formula & symmetry & theory & remark & alloy formation enthalpy from the C2/m parent compounds Li3Au8 and Li3Ag8 [meV atom⁻¹] \\
\hline
Li3Ag6Au2 & C2/m & OFR2 & doubtful: it includes the strain energy of another functional's geometry & -25.79 \\